ordered CuIn0.5Al0.5Se2 [I-42m] was studied in HSE06, where its theoretical least direct gap equals 1.18 eV and its theoretical band gap with spin-orbit coupling equals 1.15 eV. Fe2Ga9 [P2_1/c] was studied in r²SCAN, where its theoretical band gap equals 0.0 eV. Within r2SCAN+rVV10, NaTl4In3Br8 [R-3m] is found to have an electron density of states mass of 0.29 m_e, an effective density of conduction states at 300 K of 3.9e+18 per cm³, a distance to the next conduction band of 0.10 eV, a hole mass of 0.36 m_e, a hole density of states mass of 0.58 m_e and an effective density of valence states at 300 K of 1.1e+19 per cm³. Within r²SCAN, V5MoRu4 [P4/mmm] is found to have a states at the Fermi level of 0.89 per eV per atom. Within r2SCAN+rVV10, C13H18BrNO2 [P-1] is found to have an elastic constant (C45) of 3.1 GPa, an elastic constant (C46) of -0.6 GPa and an elastic constant (C56) of 0.1 GPa. Within HSE06, YMgB5O10 [P2_1/c] is found to have a theoretical least direct gap of 8.00 eV and a theoretical band gap with spin-orbit coupling of 7.96 eV. Within r²SCAN, Zr2Rh3Ga9 [Cmcm] is found to have an electrons per atom (filled shells, Ga 4p) of 2.1 and a band centre from the Fermi level (filled shells, Ga 4p) of -4.49 eV. EuAtCl [Pnma] was studied in r2SCAN+rVV10, where its site moments (Eu) equals 6.90 μB and its site moments (At) equals -0.04 μB. NiCoCl4 [P2/m] was studied in r2SCAN+U+rVV10, where its electron effective mass equals 11.00 m_e. Within r2SCAN+rVV10, KTlBeCl4 [P2_1/m] is found to have a volume of 25 Å³/atom. SrAlCmO4 [I4mm] was studied in r²SCAN, where its hole mass (in the ab plane) equals 2.0 m_e and its hole mass (along c) equals 2.8 m_e. Ni5CuGe3 [P6_3/mcm] was studied in r²SCAN, where its states at the Fermi level equals 0.44 per eV per atom. Within r2SCAN+rVV10 shifted to the HSE06 gap, K2TlSbCl6 [R3] is found to have an onset of direct absorption at 1 per μm of 3.40 eV, a theoretical onset above band gap of 0.00 eV, an onset of direct absorption at 10 per μm of 3.73 eV, a direct absorption at 589 nm of 0.00 per μm and an efficiency of an ideal solar cell 0.5 μm thick by direct absorption of 1.7 %. Within r2SCAN+rVV10, Pt2Te3 [R-3m] is found to have a states at the Fermi level of 0.26 per eV per atom. Within r²SCAN, Zr3Ti3CoAs2 [P-62m] is found to have a states at the Fermi level per eV per atom of its element (Zr 4d) of 0.88, a states at the Fermi level per eV per atom of its element (Ti 3d) of 1.48, a states at the Fermi level per eV per atom of its element (Co 3d) of 1.05, a states at the Fermi level per eV per atom of its element (As 4s) of 0.008 and a states at the Fermi level per eV per atom of its element (As 4p) of 0.065. BaTiGe2O7 [C2] was studied in r²SCAN, where its elastic constant (C11) equals 251 GPa, its elastic constant (C12) equals 54.2 GPa, its elastic constant (C13) equals 78.3 GPa, its elastic constant (C22) equals 119 GPa, its elastic constant (C23) equals 89.7 GPa and its elastic constant (C33) equals 186 GPa.